crystal	space group	case	theory	remark	result
PtAl2	Fm-3m	fluorite-type structure, in tension along [210], other stresses relaxed	DFT (r2SCAN)	past the first instability in r2SCAN	transverse strain along [001] at 10% tensile strain -3.7 %; transverse strain along [001] at 12.5% tensile strain -4.7 %; transverse strain along [001] at 15% tensile strain -5.5 %; transverse strain along [001] at 17.5% tensile strain -6.1 %; transverse strain along [001] at 20% tensile strain -6.8 %; transverse strain along [001] at 22.5% tensile strain -7.3 %
hafnium carbide	No. 225	in tension along [110], other stresses relaxed	DFT (r2SCAN)	-	ε_trans (⊥ load, ⊥ [001]) at ε_axial = +1% -0.2 %; ε_trans (⊥ load, ⊥ [001]) at ε_axial = +2.5% -0.6 %; ε_trans (⊥ load, ⊥ [001]) at ε_axial = +5% -0.9 %; ε_trans (⊥ load, ⊥ [001]) at ε_axial = +7.5% -1.3 %; ε_trans (⊥ load, ⊥ [001]) at ε_axial = +10% -1.6 %; ε_trans (⊥ load, ⊥ [001]) at ε_axial = +12.5% -1.8 %
zinc sulfide	No. 216	in tension along [110], other stresses relaxed	DFT (r2SCAN)	-	ε_trans (⊥ load, ⊥ [001]) at ε_axial = +30% 1.4 %; ε_trans (⊥ load, ⊥ [001]) at ε_axial = +32.5% 1.1 %
tungsten	No. 229	ordered alloy with Mn substituting for 1 of 16 W atoms, neutral W15Mn cell of symmetry Pm-3m, in tension along [100], other stresses relaxed	DFT (r2SCAN)	-	transverse strain along [010] at 15% tensile strain -4.5 %; transverse strain along [010] at 17.5% tensile strain -5.4 %; transverse strain along [010] at 20% tensile strain -6.5 %
germanium telluride	No. 160	polar rhombohedral structure, in compression along [2-1-10], other stresses relaxed	DFT (r2SCAN)	past the first instability in r2SCAN	transverse strain perpendicular to the loading direction and to [011̄0] at 14% compressive strain 8.0 %; transverse strain perpendicular to the loading direction and to [011̄0] at 16% compressive strain 8.8 %; transverse strain perpendicular to the loading direction and to [011̄0] at 18% compressive strain 9.8 %; transverse strain perpendicular to the loading direction and to [011̄0] at 19% compressive strain 10.7 %; transverse strain perpendicular to the loading direction and to [011̄0] at 19.5% compressive strain 10.8 %; transverse strain perpendicular to the loading direction and to [011̄0] at 20% compressive strain 10.5 %
AlSb	F-43m	in tension along [100], other stresses relaxed	DFT (r2SCAN)	-	transverse strain along [010] at 1% tensile strain -0.3 %; transverse strain along [010] at 2.5% tensile strain -0.8 %; transverse strain along [010] at 5% tensile strain -1.5 %; transverse strain along [010] at 7.5% tensile strain -2.1 %; transverse strain along [010] at 10% tensile strain -2.7 %; transverse strain along [010] at 12.5% tensile strain -3.2 %
cobalt	No. 194	in tension along [0001], other stresses relaxed	DFT (PBEsol)	past the first instability in PBEsol	ε_trans (⊥ load, ⊥ [21̄1̄0]) at ε_axial = +27.5% -3.3 %; ε_trans (⊥ load, ⊥ [21̄1̄0]) at ε_axial = +30% -3.5 %; ε_trans (⊥ load, ⊥ [21̄1̄0]) at ε_axial = +32.5% -3.6 %; ε_trans (⊥ load, ⊥ [21̄1̄0]) at ε_axial = +35% -3.7 %
indium arsenide	No. 216	under a constant hydrostatic pressure of 8 GPa, in tension along [111], other stresses relaxed, stress and strain counted from the hydrostatic state	DFT (r2SCAN)	-	transverse strain along [11̄0] at 1% tensile strain -0.3 %; transverse strain along [11̄0] at 2.5% tensile strain -0.8 %; transverse strain along [11̄0] at 5% tensile strain -1.5 %; transverse strain along [11̄0] at 7.5% tensile strain -2.2 %; transverse strain along [11̄0] at 10% tensile strain -2.8 %; transverse strain along [11̄0] at 12.5% tensile strain -3.3 %
indium phosphide	No. 216	ordered alloy with B substituting for 1 of 8 In atoms, neutral In7BP8 cell of symmetry F-43m, in tension along [111], other stresses relaxed	DFT (r2SCAN)	the structure may change to another form before the highest stress	ε_trans (⊥ load, ⊥ [11̄0]) at ε_axial = +5.3% -0.9 %; ε_trans (⊥ load, ⊥ [11̄0]) at ε_axial = +7.8% -1.2 %; ε_trans (⊥ load, ⊥ [11̄0]) at ε_axial = +10.3% -1.5 %; ε_trans (⊥ load, ⊥ [11̄0]) at ε_axial = +12.8% -1.7 %; ε_trans (⊥ load, ⊥ [11̄0]) at ε_axial = +15.3% -1.9 %; ε_trans (⊥ load, ⊥ [11̄0]) at ε_axial = +17.8% -2.1 %
diplatinum silicide	No. 139	in tension along [001], other stresses relaxed	DFT (r2SCAN)	past the first instability in r2SCAN	transverse strain along [100] at 47.5% tensile strain -7.3 %